DFT results

compound  symmetry  case  method  result
MgAgCl3  R-3  -  HSEsol  computed band gap 4.41 eV
β-MoSi2  P6222  Sn substituting for Si, 2.78% Sn  r2SCAN meta-GGA  lattice constant a 4.608 Å; lattice constant c 6.605 Å; mean distance from the doped site to its 10 nearest neighbours 2.701 Å; change in volume per atom 1.431 %
IrRhZnIn  P-43m  -  r²SCAN+SOC  computed band gap 0.00 eV
PdAl2  Fm-3m  In substitutional on Al, 1 in every 32 substituted  PET-OMat-S (machine-learned potential)  substitution energy 0.67 eV
Ba2CaS3  Immm  (010) surface plane, 12.3-Å-thick slab  GGA-PBEsol  computed band gap 1.94 eV
SbAsO3  -  sheet  HSE06 hybrid DFT  electron affinity 1.39 eV
MgAl6HfN8  C2/m  In substituting for Al (site 1 of 3), 1 in 12  HSE06 hybrid DFT  computed widest gap near the Fermi level 2.567 eV; computed gap between filled and empty levels 2.567 eV
V3SiC  Pnma  -  GGA-PBEsol  density of states within about 0.4 eV of the Fermi level 0.624 states/eV per atom